Simulation summary

DFT (PBEsol) run on Pt4I5Br3 [P1] finished: electron effective mass = 0.51 m0
DFT (PBEsol) run on MgZnSe2 [P-4m2], +1.5% biaxial strain in the (001) plane finished: strain energy per atom = 1.670 meV per atom, mean in-plane stress σ∥ (positive = tensile) = 0.831 GPa
DFT (r2SCAN) run on Ca4TeSIBr [P2/m] finished: heat of formation = -1.8 eV per atom
MACE-MPA-0 (machine-learned potential) run on TaAg2Al3 [P4mm] (remark: doubtful: the cell is unstable against strain in DFT) finished: G_VRH = 26.86 GPa, Young's modulus (Voigt–Reuss–Hill average) = 74.53 GPa, c11 = 183.3 GPa, c12 = 73.38 GPa, c13 = 85.07 GPa, c33 = 144.1 GPa
HSE06+BSE run on scheelite lutetium vanadate, at 20 GPa (remark: doubtful) finished: binding energy of the lowest zero-momentum exciton = 0.646 eV, 589 nm refractive index with excitonic contributions included = 2.394
r2SCAN+SOC run on RuLiZn2 [P4/mmm] finished: computed energy band gap = 0.0 eV
EAM (force field) run on Ag8Al [I4/mmm], -1.5% biaxial strain in the (110) plane finished: strain energy per atom = 2.086 meV per atom, mean in-plane stress σ∥ (positive = tensile) = -1.368 GPa
hybrid DFT (HSE06) run on La3Au3SbP2H3 [R3], on the lattice of La3Au3SbAs2H3 finished: computed energy band gap = 0.7 eV